Calculated properties

At the r2SCAN+rVV10 level, Pd<sub>Y</sub> in orthorhombic yttrium nickelate perovskite (site fraction 1/8) shows a net spin magnetic moment per cell of 9 μB.
At the HSE level, a neutral oxygen vacancy in SnRuBa2O6 (Fm-3m) (simulation box of 30 atoms) shows a net spin magnetic moment per cell of 6 μB and a largest local magnetic moment (spin contribution) of 1.325 μB.
According to r2SCAN+rVV10, Te<sub>Cl</sub> (site 1 of 2) in ordered RbCl<sub>0.75</sub>Br<sub>0.25</sub> (I4/mmm, tetragonal) (site fraction 1/15) has a net spin magnetic moment per cell of 1 μB and a largest local magnetic moment (spin contribution) of 0.731 μB.
At the HSE level, a neutral Cl vacancy in double perovskite Cs2NaFeCl6 (Fm-3m) (30-atom cell) shows a net spin magnetic moment per cell of 14 μB and a largest local magnetic moment (spin contribution) of 4.198 μB.
At the PBEsol+U level, Fe<sub>Al</sub> in 2H delafossite silver aluminate (site fraction 1/8) shows a net spin magnetic moment per cell of 5.001 μB and a largest local magnetic moment (spin contribution) of 4.259 μB.
At the LDA level, neutral V<sub>Ga</sub> (site 3 of 4) in ordered In<sub>0.2</sub>Ga<sub>0.8</sub>N (Cm, monoclinic) (30-atom supercell) shows a net spin magnetic moment per cell of 3 μB and a largest local magnetic moment (spin contribution) of 0.714 μB.
At the r²SCAN level, neutral V<sub>N</sub> (site 4 of 4) in Y<sub>2</sub>InAlN<sub>4</sub> (Pm, monoclinic) (32-atom supercell) shows a net spin magnetic moment per cell of 1 μB and a largest local magnetic moment (spin contribution) of 0.136 μB.
According to GGA-PBEsol, Fe<sub>Zn</sub> in copper zinc silicon selenide (Pmn2<sub>1</sub>, orthorhombic) (site fraction 1/4) has a net spin magnetic moment per cell of 4 μB and a largest local magnetic moment (spin contribution) of 3.032 μB.
At the r2SCAN+D3(BJ) level, neutral Rb<sub>i</sub> in Rb<sub>2</sub>CdSn (Cmcm, orthorhombic) (32-atom supercell) (remark: doubtful: the moment doesn't fit the electron count, so bands are partly filled on this k-mesh) shows a net spin magnetic moment per cell of 0.748 μB and a largest local magnetic moment (spin contribution) of 0.019 μB.
According to GGA-PBEsol, neutral v<sub>F</sub> (site 1 of 2) in KBaVF<sub>6</sub> (P3m1, trigonal) (27-atom supercell) has a net spin magnetic moment per cell of 7 μB and a largest local magnetic moment (spin contribution) of 1.843 μB.
At the GGA-PBEsol level, Ag<sub>Si</sub> in wadsleyite (magnesium orthosilicate) (Imma, orthorhombic) (site fraction 1/8) shows a net spin magnetic moment per cell of 3 μB and a largest local magnetic moment (spin contribution) of 0.717 μB.
At the r²SCAN level, a neutral Zr vacancy in ZrFeZn4 (F-43m) (24-atom cell) (remark: doubtful: the moment doesn't fit the electron count, so bands are partly filled on this k-mesh) shows a net spin magnetic moment per cell of 6.297 μB and a largest local magnetic moment (spin contribution) of 2.723 μB.